{"formula": "coloradoite (mercury telluride)", "xc": "r²SCAN+rVV10", "nearest-neighbour Hg–Te distance [angstrom]": 2.83}